Calculations on the (100) facet of AlTb$_3$ (Pm$\bar{3}$m) with DFT-r2SCAN yield a surface energy of 1.1 J/m2.

With DFT-r2SCAN, we obtain for the (121) surface of Ba4Ag4Ge2Te9 (Pbam) a surface energy of 0.4 J/m2.

Calculations on the (310) facet of Y$_2$CaGe$_4$O$_{12}$ (P4/nbm) with DFT-r2SCAN (remark: perhaps lowered by a distortion) yield a surface energy of 1.1 J/m2.

Calculations on the (10$\bar{1}$1) facet of Ag$_2$Pd$_3$Ba (P6/mmm) with DFT-r2SCAN yield a surface energy of 1.1 J/m2.